## Rb4SSe (space group P4/mmm), on the lattice of K4SSe
HSE06 results
computed band gap: 3.11 eV

## TaNi<sub>5</sub> (space group Cmmm, orthorhombic)
HSE06 results
density of states within about 0.2 eV of the Fermi energy: 0.440 states/eV per atom

## PbRuTeO<sub>6</sub> (space group P312, trigonal), -1% biaxial strain in the (0001) plane
SOGGA results
average volume per atom: 13.9 A^3/atom

## Al<sub>3</sub>BP<sub>3</sub>As (space group Pmm2, orthorhombic)
LDA results
remark: doubtful
harmonic mean of the directional hole effective masses: 0.468 m0

## MgAl<sub>2</sub>SnO<sub>6</sub> (space group R3, rhombohedral), +1.5% biaxial strain in the (0001) plane, other dimensions held
LDA results
computed band gap: 3.14 eV

## FeCd<sub>2</sub> (space group Cmcm, orthorhombic)
HSE06 results
formation enthalpy: 0.12 eV atom⁻¹

## CaY<sub>2</sub>S<sub>3</sub>O (space group Cm, monoclinic)
r2SCAN+D3(BJ)-ATM results
average electron effective mass: 0.92 m0

## Ta4GeSi7 (space group Pmm2)
PBEsol results
electron-phonon resistivity at 300 K: 10.4 μΩ-cm

## HfMoSi<sub>2</sub>C<sub>4</sub> (space group P3m1, trigonal), +1% biaxial strain in the (0001) plane
r²SCAN results
average volume per atom: 12.5 A^3/atom

## NbV<sub>2</sub>Si (space group Ama2, orthorhombic)
PET-OMat-S (machine-learned potential) results
average volume per atom: 14.4 A^3/atom

## PbSnSeTe (space group Amm2, orthorhombic), -1% biaxial strain in the (010) plane
LDA results
strain-induced change in total energy: 1.257 meV/atom
average in-plane stress (tensile positive): -0.717 GPa

## HfIn<sub>2</sub> (space group P4/mmm, tetragonal)
HSE03 results
computed band gap: 0.00 eV

## CuSe<sub>2</sub> (copper diselenide) (space group P6<sub>3</sub>/mmc, hexagonal)
PBEsol results
ρ<sub>ab</sub> (phonon-limited, 300 K): 44.36 μΩ-cm
phonon contribution to the c-axis resistivity at 300 K: 24.01 μΩ-cm
λ: 0.560
electronic mean free path at T = 300 K: 4.432 nm

## In<sub>4</sub>Ga<sub>3</sub>Sb<sub>2</sub>As<sub>5</sub> (space group R3m, rhombohedral)
PET-OMAD-S (machine-learned potential) results
softest optical mode frequency at q = 0 (negative if unstable): 23.73 cm⁻¹
mean phonon thermal conductivity κ<sub>ph</sub> at a temperature of 300 K: 10.35 W/m-K
κ<sub>L</sub> (⊥ c, 300 K): 11.28 W/m-K
lattice thermal conductivity in the c direction at 300 K: 8.483 W/m-K
average lattice thermal conductivity of the isotopically pure crystal at 300 K: 10.40 W/m-K

## L12 CrPd<sub>3</sub>
r²SCAN results
remark: not the ground state; without LO-TO splitting
ω<sub>max</sub>(Γ): 218 cm⁻¹

## Ta<sub>3</sub>Ru (space group Immm, orthorhombic)
r2SCAN+D3(BJ)+SOC results
formation enthalpy: -0.29 eV atom⁻¹